Computed values

crystal, symmetry, functional, result
ScZr3, "P63/mmc, no. 194", r²SCAN, density ρ 5.61 g/cm3; decomposition energy (negative if stable) 7 meV per atom; atomization energy per atom 5.28 eV/atom; DOS(EF) 0.70 per eV per atom
SrAl2Ge2, P-3m1, r2SCAN+rVV10, density ρ 4.16 g/cm3; decomposition energy (negative if stable) -120 meV per atom; atomization energy per atom 4.01 eV/atom; DOS(EF) 0.06 per eV per atom
Si53C, "F-43m, no. 216", HSE, density ρ 2.34 g/cm3; decomposition energy (negative if stable) 42 meV per atom
PdAl7Ru8O32, "P-1, no. 2", r²SCAN, density ρ 5.65 g/cm3; decomposition energy (negative if stable) 12 meV per atom; atomization energy per atom 5.39 eV/atom